## monoclinic aluminum niobate
r²SCAN results
specific heat at constant volume at 298 K: 0.570 J/(g K)

## α-zirconium sulfate
r²SCAN results
specific heat at constant volume at 298 K: 0.607 J/(g K)

## NdTlS2 (R-3m, No. 166)
r2SCAN+rVV10 results
specific heat at constant volume at 298 K: 0.230 J/(g K)

## In2CrTeO8 (Cmmm)
r²SCAN results
specific heat at constant volume at 298 K: 0.413 J/(g K)

## CaMnSe2O8 (I-4m2, No. 119)
r2SCAN+U results
specific heat at constant volume at 298 K: 0.583 J/(g K)

## Ta2Sm2O7Cl2 (C2/m, No. 12)
r²SCAN results
specific heat at constant volume at 298 K: 0.309 J/(g K)

## W2AgYO8 (P2/c, No. 13)
r²SCAN results
specific heat at constant volume at 298 K: 0.328 J/(g K)

## KCa(CO3)F (potassium calcium carbonate fluoride) (P-6m2, No. 187)
r²SCAN results
specific heat at constant volume at 298 K: 0.803 J/(g K)